DFT results

Calculations on PdSeS (Pca21) (ε_biax = +1.6% in the (001) plane, all other strains zero) with HSEsol yield a calculated band gap of 0.55 eV. Experiment gives unstrained PdSeS (PdS2 type) a band gap of 0.65 eV.